At the r2SCAN + T-matrix and Boltzmann transport level, Bi on Si's site in 4H-SiC (space group P63mc) (4H polytype, hexagonal (h) Si site, charge +1, no free-carrier scattering, 1e20 defects/cm³, averaged over directions) (remark: this method missed its lab check on dopants that give free carriers; the defect's scattering is probably a little low) shows a suppression of the phonon thermal conductivity at room temperature of 69 % and an increase in thermal resistivity at room temperature of 5.1 m K/kW. At the PBEsol (partly with r2SCAN force constants) + T-matrix and Boltzmann transport level, a Bi atom occupying an In lattice site (Bi<sub>In</sub>) in InP (indium phosphide) (neutral, 1e20 defects/cm³) (remark: the same calculation in r2SCAN missed its lab check; from a small supercell, whose images affect the defect strongly) shows a suppression of the phonon thermal conductivity at room temperature of 67 % and an increase in thermal resistivity at room temperature of 40 m K/kW. According to HSE06 (partly with r2SCAN force constants) + T-matrix and Boltzmann transport, an As atom occupying a P lattice site (As<sub>P</sub>) in zinc-blende aluminum phosphide (space group F-43m) (neutral, 1e20 defects/cm³) (remark: the same calculation in r2SCAN missed its lab check) has a suppression of the phonon thermal conductivity at room temperature of 41 % and an increase in thermal resistivity at room temperature of 6.5 m K/kW. According to r2SCAN + T-matrix and Boltzmann transport, a K atom occupying an Al lattice site (K<sub>Al</sub>) in AlN (aluminum nitride) (charge -2, no free-carrier scattering, 1e20 defects/cm³, averaged over directions) (remark: this method missed its lab check on dopants that give free carriers; the defect's scattering is probably a little low) has a suppression of the phonon thermal conductivity at room temperature of 64 % and an increase in thermal resistivity at room temperature of 5.2 m K/kW. According to HSE06 (partly with r2SCAN force constants) + T-matrix and Boltzmann transport, interstitial Fe in C (space group Fd-3m) (charge +1, 1 unpaired electron, no free-carrier scattering, 1e20 defects/cm³) (remark: the same calculation in r2SCAN missed its lab check on dopants that give free carriers; leaves out scattering by the defect's spin or reorientation; from a small supercell, whose images affect the defect strongly) has a suppression of the phonon thermal conductivity at room temperature of 85 % and an increase in thermal resistivity at room temperature of 2.2 m K/kW. At the PBEsol (partly with r2SCAN force constants) + T-matrix and Boltzmann transport level, a vacancy on B's site in BN (space group F-43m) (charge -3, no free-carrier scattering, 1e20 defects/cm³) (remark: the same calculation in r2SCAN missed its lab check on dopants that give free carriers; the defect's scattering is probably a little low; a lower structure may have been missed; this charge state may not be the stable one) shows a suppression of the phonon thermal conductivity at room temperature of 47 % and an increase in thermal resistivity at room temperature of 1.0 m K/kW. According to HSE06 (partly with r2SCAN force constants) + T-matrix and Boltzmann transport, Bi on a lattice site (Bi<sub>Si</sub>) in Si (silicon) (charge +1, no free-carrier scattering, 1e20 defects/cm³) (remark: the same calculation in r2SCAN missed its lab check on dopants that give free carriers; from a small supercell, whose images affect the defect strongly) has a suppression of the phonon thermal conductivity at room temperature of 65 % and an increase in thermal resistivity at room temperature of 11 m K/kW. At the HSE06 (partly with r2SCAN force constants) + T-matrix and Boltzmann transport level, a Sb atom occupying a Zn lattice site (Sb<sub>Zn</sub>) in ZnO (zinc oxide) (charge +1, no free-carrier scattering, 1e20 defects/cm³, averaged over directions) (remark: the same calculation in r2SCAN missed its lab check on dopants that give free carriers; the defect's scattering is probably a little low) shows a suppression of the phonon thermal conductivity at room temperature of 58 % and an increase in thermal resistivity at room temperature of 25 m K/kW.